Calculated properties

ordered In<sub>0.2</sub>Al<sub>0.8</sub>P<sub>0.2</sub>As<sub>0.8</sub> (No. 160), +3% (0001) biaxial strain
functional: r2SCAN meta-GGA
remark: without LO-TO splitting
highest-frequency Γ mode without LO–TO splitting: 430 cm-1

CaGa<sub>2</sub>SiPN<sub>3</sub> (No. 8)
functional: DFT (PBEsol)
isotropic shear modulus μ (Hill approximation): 52.11 GPa
Young's modulus E in the Hill approximation: 137.9 GPa
highest phonon frequency at q = 0 for the cell used in the calculation: 788.5 cm-1
Poisson's ratio (Voigt–Reuss–Hill average): 0.323
isotropic aggregate V<sub>P</sub>: 6.862 km/s
transverse acoustic velocity v<sub>T</sub> in polycrystalline form: 3.506 km/s

ordered Sr<sub>0.5</sub>Ca<sub>0.5</sub>Cu (No. 38)
functional: r2SCAN meta-GGA
bulk resistivity at room temperature: 13.8 micro-ohm cm

YZnSbO (No. 129)
functional: DFT (PBEsol)
remark: doubtful: the gap is so narrow that the bands may be inverted
CBM effective mass: 0.88 m0

Na<sub>2</sub>LiAgAu<sub>2</sub>C<sub>6</sub> (No. 5)
functional: HSE06 hybrid DFT
bulk modulus K: 37 GPa

NiZrO3 (R-3)
functional: r2SCAN meta-GGA
atomic volume: 11.4 Å³/atom

TaWMo<sub>2</sub>C<sub>4</sub> (No. 10)
functional: DFT (PBEsol)
atomic volume: 10.4 Å³/atom

Cs<sub>2</sub>SeI<sub>4</sub> (No. 139)
functional: DFT-LDA
mean electronic dielectric constant ε<sub>∞</sub>: 4.622
static refractive index n(0) averaged over directions: 2.150

Pb3CdSnTe5 (R3m)
functional: r2SCAN meta-GGA
m<sub>h</sub>* (harmonic average over directions): 0.194 m0
isotropic shear modulus μ (Hill approximation): 17.64 GPa
Young's modulus E in the Hill approximation: 46.74 GPa
stiffness matrix element C11: 66.87 GPa
stiffness matrix element C12: 33.50 GPa

ordered FeSn<sub>0.5</sub>Ge<sub>0.5</sub> (No. 71)
functional: DFT-LDA
electronic density of states near the Fermi level (within about 0.4 eV): 0.773 states/eV per atom

ordered MgTe<sub>0.25</sub>Se<sub>0.75</sub> (No. 221), +1% (111) biaxial strain
functional: PET-OMat-S (machine-learned potential)
strain energy: 1.642 meV/atom
⟨σ<sub>∥</sub>⟩ (tension positive): 1.148 GPa

Lu<sub>2</sub>SiSe (No. 166)
functional: r2SCAN meta-GGA
remark: doubtful
ρλ along the c-axis: 62.70 10⁻¹⁶ Ω m²

MgSnN<sub>2</sub> (No. 8)
functional: vdW-DF2
atomic volume: 15.0 Å³/atom

ordered Mg<sub>0.2</sub>Cd<sub>0.8</sub>S<sub>0.4</sub>Se<sub>0.6</sub> (No. 44)
functional: AM05
CBM effective mass: 0.11 m0

Ni<sub>3</sub>Sb (No. 194)
functional: DFT-LDA
electronic density of states near the Fermi level (within about 0.4 eV): 0.752 states/eV per atom

δ′-Ti<sub>2</sub>N (No. 141)
functional: MS2
electronic density of states near the Fermi level (within about 0.2 eV): 0.426 states/eV per atom